OFR2 run on V6AlSn [Pm-3] (remark: doubtful: it includes the strain energy of another functional's geometry) finished: mixing enthalpy with respect to Pm3̄n V₃Sn and Pm3̄n V₃Al = 4.352 meV/atom
PBEsol run on V₁₂Al₃Sn [Fm3̄] (remark: doubtful: the cell and its end members may not have kept one structure) finished: mixing enthalpy with respect to Pm3̄n V₃Sn and Pm3̄n V₃Al = -3.154 meV/atom